{"compound": "SiO2(0001) face of α-quartz with a geminal silanol density of 9.7 per nm²", "system": "reaction O-H* + AlMe3 → O-AlMe2* + CH4 (first ligand exchange), 1.44 nm² cell", "method": "HSE06-D3(BJ)//r²SCAN+rVV10", "remark": "r2SCAN+rVV10 missed its lab check on barriers", "activation barrier from the adsorbed state [eV]": 0.62, "apparent barrier referenced to separated reactants [eV]": -0.39, "ΔE‡_rev (adsorbed products) [eV]": 1.80, "overall activation energy, largest rise from any state to a later one, with desorption included [eV]": 0.62}